First-principles data

- N on Si's site near the interface of SiO2 on Si0.75Ge0.25(001) strained to Si, d_int = 2.4 Å (in Si₀.₇₅Ge₀.₂₅, from interface #1): DFT-r2SCAN (remark: one site in one model; includes a wider rearrangement of the stack; the same calculation in HSE06 missed its lab check) ε(0/-1) − E_VBM, Si₀.₇₅Ge₀.₂₅ 0.39 eV